Formula; Space group; Case; Theory; Result
Zr₆RuIn₂; P-62m, hexagonal; -; HSE; bulk modulus 104 GPa
Ta₄NbC₄; I4/m, tetragonal; N on the C site, 1 in 16; r²SCAN+rVV10; substitution energy -0.87 eV